Calculated properties

compound	case	functional	remark	shortest bond from adsorbate Al to surface Ti [Å]	shortest bond from adsorbate Al to surface Al [Å]	shortest bond from adsorbate I to surface Al [Å]	longest Al-I bond length within the adsorbate [Å]
AlI3/Al3Ti(110) (Al termination, CH3CH(CH3)O precoverage 3.6 nm⁻²)	simulation cell of 1.4 nm² in the surface plane	rev-vdW-DF2	the layer rearranges into a higher form than its reference, and a lower one may exist; an adsorbed state may be short-lived; it may split as it lands	2.65	2.93	2.89	2.85